Calculated properties

aminated monoclinic HfO2(001) slab with 3.8 NH2 and 3.8 OH per nm², both in bridge sites, surface O atom (bonded to 2 Hf; accepting an H bond from N; 0.9 Å below the adsorbate-free surface's top heavy atom) beside reacted Sn(NMe2)4 (turned into C8H25N4Sn (with H from the slab, on Hf and N)), adsorbate coverage of 0.95 per nm² / PBEsol ΔSCF on r2SCAN+rVV10 geometries (remark: its lab check passed, but had no case like this; the surface is metastable, as it has a lower form; other products may be lower) / O 1s binding energy (referenced to the vacuum level of the adsorbate-free surface, calibrated to one measured line): 534.06 eV / O 1s chemical shift referenced to the substrate's own O 1s line: -0.75 eV
bare Ge(100) p(2×2) surface with tilted dimers, O atom (bonded to O, and to Ge of the surface; one of 2 alike) of intact adsorbed O3, adsorbate coverage of 0.78 per nm² / PBEsol ΔSCF on r2SCAN+rVV10 geometries (remark: at best metastable, as a reacted form is lower; less sure, as electrons probably drifted into a level that the hole pulls down) / O 1s binding energy (referenced to the vacuum level of the adsorbate-free surface, calibrated to one measured line): 536.12 eV
ZnO(0001) (wurtzite, hydroxylated, 5.6 bridging OH/nm²), surface O atom (bonded to Mo of the adsorbate; 0.6 Å above the adsorbate-free surface's top heavy atom) beside intact adsorbed MoF6, adsorbate coverage of 0.92 per nm² / r2SCAN ΔSCF on r2SCAN+rVV10 geometries (remark: its lab check passed, but had no case like this; the slab has an unscreened polarization field; partly dissociated, with a bond stretched by over 18%; the slab's own field lowers the top's lines by roughly 0.2 eV against the substrate's; a bond of the surface opens; less sure, as electrons probably drifted into a level that the hole pulls down) / O 1s binding energy (referenced to the vacuum level of the adsorbate-free surface, calibrated to one measured line): 534.40 eV / O 1s chemical shift referenced to the substrate's own O 1s line: 1.13 eV
clean Cu(111) surface, O atom (bonded to 3 Cu of the surface) of the adsorbed product of the step OH* → O* + H* (earlier: OH is adsorbed alone), adsorbate coverage of 1.14 per nm² / r2SCAN ΔSCF on r2SCAN+rVV10 geometries (remark: the product may have lower forms) / O 1s BE (vs. EF, one-point calibration to experiment): 528.64 eV
beta-Ga2O3 (010) (clean surface), surface O atom (bonded to 2 Ga, and to B of the adsorbate; 0.2 Å above the adsorbate-free surface's top heavy atom) beside reacted BCl3 (split into BCl2 (on Ga and O) and Cl (on Ga)), adsorbate coverage of 0.73 per nm² / r2SCAN ΔSCF on r2SCAN+rVV10 geometries (remark: its lab check passed, but had no case like this; the surface is metastable, as it has a lower form; other products may be lower) / O 1s binding energy (referenced to the vacuum level of the adsorbate-free surface, calibrated to one measured line): 538.26 eV / O 1s chemical shift referenced to the substrate's own O 1s line: 1.92 eV / ΔBE_initial(O 1s) vs. substrate peak: 1.82 eV / final-state component of the O 1s CLS (referenced to the substrate line): 0.10 eV
hydroxylated monoclinic ZrO2(001), with 7.5 bridging OH per nm², O atom (in C5H7O2; bonded to C; accepting 2 H bonds from O) of reacted acetylacetone (enol) (split into C5H7O2 (on Zr) and H (on O)), coverage 0.93 per nm² / HSE06 ΔSCF on r2SCAN+rVV10 geometries (remark: its lab check passed, but had no case like this; other products may be lower) / O 1s binding energy (referenced to the vacuum level of the adsorbate-free surface, calibrated to one measured line): 536.02 eV / O 1s chemical shift referenced to the substrate's own O 1s line: 0.98 eV
hydroxyl-covered hexagonal La2O3(0001) bearing 10.0 OH groups per square nanometer, surface O atom (bonded to H and 3 La; donating an H bond to S; 0.7 Å below the adsorbate-free surface's top heavy atom) beside reacted H2S (split into SH (on La) and H (on O)), adsorbate coverage of 0.83 per nm² / PBEsol ΔSCF on r2SCAN+rVV10 geometries (remark: its lab check passed, but had no case like this; one of several forms of this termination; the surface is metastable, as it has a lower form; other products may be lower; a little less sure, as it converged slowly) / O 1s binding energy (referenced to the vacuum level of the adsorbate-free surface, calibrated to one measured line): 534.18 eV
trimethylsilylated α-cristobalite SiO2(101) (2.4 OSiMe3/nm², 2.4 OH/nm²), O atom (in C5H5F3O2; bonded to H and C; donating an H bond to O) of reacted trifluoroacetylacetone (enol) (turned into C6H8F3O2 (with CH3 from the slab, on Si)), adsorbate coverage of 0.61 per nm² / r2SCAN ΔSCF on r2SCAN+rVV10 geometries (remark: its lab check passed, but had no case like this; one of several forms of this termination; other products may be lower) / O 1s binding energy (referenced to the vacuum level of the adsorbate-free surface, calibrated to one measured line): 538.15 eV / O 1s chemical shift referenced to the substrate's own O 1s line: 0.88 eV / ΔBE_initial(O 1s) vs. substrate peak: 0.56 eV / final-state component of the O 1s CLS (referenced to the substrate line): 0.32 eV